DFT results

Task: estimate the PBEsol on HSE06 geometries result for the (Naᵢ–Au_Si) defect complex in c-silicon (charge -1, spin 1/2, about C1 symmetry, nucleus: Na with 9 Si at 2.52 to 2.78 Å and 1 Au at 2.57 Å, part of the defect, 2.77 Å from the atom with the most spin).
Answer: CQ(²³Na) -2.99 MHz and N↑ − N↓ in the atom's Voronoi cell 0.013 electrons